{"formula": "α-MnS", "sg": "Fm-3m", "xc": "DFT (PBEsol)", "formation energy per atom [eV/atom]": -0.51, "measured": "formation enthalpy -213.8 kJ/mol (alabandite, 298.15 K)"}
{"formula": "L21 GaHfNi2", "xc": "OFR2", "formation energy per atom [eV/atom]": -0.55}